[r2SCAN] Zr3Mo on amorphous Al2O3 (remark: a learned potential made the glass; this method failed a lab check: effective work function on HfO₂): effective work function = 3.77 eV
[r2SCAN] PtTl/a-Al2O3 stack (remark: a learned potential made the glass; this method failed a lab check: effective work function on HfO₂): effective work function = 4.22 eV
[r2SCAN] Sr3Co on amorphous HfSiO4 (remark: a learned potential made the glass; this method failed a lab check: effective work function on HfO₂): effective work function = 3.56 eV
[r2SCAN] Mg3Si/a-HfSiO4 stack (remark: a learned potential made the glass; this method failed a lab check: effective work function on HfO₂): effective work function = 3.57 eV
[r2SCAN] TiY on amorphous HfO2 (remark: a learned potential made the glass; this method failed a lab check: effective work function on HfO₂): effective work function = 3.31 eV
[r2SCAN] Mo3Al/a-Al2O3 stack (remark: a learned potential made the glass; this method failed a lab check: effective work function on HfO₂): effective work function = 3.85 eV
[r2SCAN] PbRe/a-ZrO2 stack (remark: a learned potential made the glass; this method failed a lab check: effective work function on HfO₂): effective work function = 4.21 eV
[r2SCAN] Mo3Y/a-ZrO2 stack (remark: a learned potential made the glass; this method failed a lab check: effective work function on HfO₂): effective work function = 3.57 eV
[r2SCAN] In3Ti on amorphous Al2O3 (remark: a learned potential made the glass; this method failed a lab check: effective work function on HfO₂): effective work function = 4.08 eV
[r2SCAN] CdHf/a-HfO2 stack (remark: a learned potential made the glass; this method failed a lab check: effective work function on HfO₂): effective work function = 3.55 eV
[r2SCAN] Au3La/a-SiO2 stack (remark: a learned potential made the glass): effective work function = 3.53 eV, work function of the parted electrode = 3.06 eV, unrelaxed work of separation = 1.09 J/m²
[r2SCAN] Hf3Au on amorphous HfSiO4 (remark: a learned potential made the glass; this method failed a lab check: effective work function on HfO₂): effective work function = 3.98 eV
[r2SCAN] Cu3Au/a-HfO2 stack (remark: a learned potential made the glass; this method failed a lab check: effective work function on HfO₂): effective work function = 4.22 eV
[r2SCAN] AgMg/a-HfO2 stack (remark: a learned potential made the glass; this method failed a lab check: effective work function on HfO₂): effective work function = 3.42 eV
[r2SCAN] Ba3Pt/a-ZrO2 stack (remark: a learned potential made the glass; this method failed a lab check: effective work function on HfO₂): effective work function = 3.54 eV
[r2SCAN] Mo3Pt on amorphous SiO2 (remark: a learned potential made the glass): effective work function = 4.29 eV, work function of the parted electrode = 4.25 eV, unrelaxed work of separation = 1.33 J/m²